DFT results

Formula, Case, Theory, Remark, Result
scandium-doped wurtzite AlN (41.7% of cation sites), "(0001) layer, 0% biaxial strain, one quasi-random Al28Sc20N48 structure, lowest polarization-inversion path found with no constraint on the path, 48 formula units", HSE06 on r2SCAN+rVV10 geometries, not checked against measurements, switching barrier Eb 53.3 meV per formula unit
wurtzite AlN with Gd on 16.7% of the cation sites, "(0001) film at -1% biaxial strain, one quasi-random Al40Gd8N48 cell, uniform polarization reversal through the layered hexagonal structure", r2SCAN+rVV10, not checked against measurements, "switching barrier Eb 493.3 meV per formula unit; ΔE(reversed − initial), same dopant site occupancy 8.4 meV per formula unit"
"polar orthorhombic (Pca21) HfO2 with Y on 12.5% of the cation sites, Ge on 6.25% of the cation sites and compensating vacancies on 3.12% of the O sites", "stress-free, one quasi-random Hf26Y4Ge2O62 cell, uniform polarization reversal with the polar and spacer layers swapping roles", DFT-PBEsol, not checked against measurements, "switching barrier Eb 37.8 meV per formula unit; ΔE(reversed − initial), same dopant site occupancy 16.7 meV per formula unit; half of the polarisation reversal 2P_s along the c-axis 41.8 μC/cm2"
"o-Hf0.5Zr0.5O2 (Pca2₁, polar)", "(001) layer, +1% biaxial strain, one quasi-random Hf16Zr16O64 structure, lowest polarization-inversion path found with no constraint on the path, 32 formula units", DFT-r2SCAN, not checked against measurements; the path passes a structure below both polar states; the saddle is unconfirmed, switching barrier Eb 17.9 meV per formula unit
polar orthorhombic (Pca21) HfO2, "(011) film at -3% biaxial strain, uniform polarization reversal with oxygen crossing the cation planes, through Pbcm", HSE06 on r2SCAN+rVV10 geometries, not checked against measurements, switching barrier Eb 176.0 meV per formula unit
gallium-doped wurtzite AlN (33.3% of cation sites), "zero pressure, single Al32Ga16N48 SQS realization, uniform (no nucleation or domain walls) switching through the layered hexagonal structure", HSE06 on r2SCAN+rVV10 geometries, not checked against measurements, switching barrier Eb 346.9 meV per formula unit
Ti-alloyed polar Pca2₁ Hf0.5Zr0.5O2 with Ti on 6.25% of cation sites, "(111) layer under equibiaxial strain of +2%, one Hf15Zr15Ti2O64 special quasi-random cell, domain-wall-free polarization reversal through the tetragonal phase", DFT (LDA), not checked against measurements, "switching barrier Eb 43.3 meV per formula unit; ΔE(reversed − initial), same dopant site occupancy 3.8 meV per formula unit; half of the polarisation reversal 2P_s along the c-axis 50.8 μC/cm2"
"polar orthorhombic (Pca21) HfO2 with Y on 3.12% of the cation sites, Sc on 3.12% of the cation sites and compensating vacancies on 1.56% of the O sites", "stress-free, one quasi-random Hf30YScO63 cell, uniform polarization reversal with the polar and spacer layers swapping roles", DFT-PBEsol, not checked against measurements; another path to the same state is lower, switching barrier Eb 96.5 meV per formula unit